First-principles data

With r2SCAN+rVV10, we obtain for black elemental phosphorus (space group Cmce) a calculated E_g of 0.00 eV. Experimentally, it has a band gap of 0.31 eV (black phosphorus, single crystal, direct, bulk).
With DFT (r2SCAN), we obtain for Sr5Nb3O13 (space group P63/m) a calculated E_g of 2.02 eV.
Calculations on Ge2TeSe (space group R-3m) with hybrid DFT (HSE06) yield a calculated E_g of 0.53 eV.
With DFT (r2SCAN), we obtain for lutetium oxide fluoride (space group P21/c) a calculated E_g of 5.21 eV.
With DFT (r2SCAN), we obtain for Y4HfN5 (space group I4) a calculated E_g of 0.00 eV.
Calculations on BaSiP2 (space group I-42d) with hybrid DFT (HSE06) yield a calculated E_g of 1.51 eV.
With hybrid DFT (HSE06), we obtain for LaMnSbO6 (space group P-31c) a calculated E_g of 4.38 eV.
Calculations on SrZnMoF7 (space group P21/c) with hybrid DFT (HSE06) yield a calculated E_g of 4.31 eV.
Calculations on AgMg2GaSe4 (space group I-42m) with G0W0 with spin-orbit coupling yield a calculated E_g of 2.89 eV.
Calculations on TaSbO5 (space group C2/c) with hybrid DFT (HSE06) yield a calculated E_g of 4.46 eV.
With DFT (r2SCAN), we obtain for HfZrTi2P2 (space group I4mm) a calculated E_g of 0.00 eV.
With hybrid DFT (HSE06), we obtain for Zr2TiO6 (space group P42/mnm) a calculated E_g of 4.24 eV.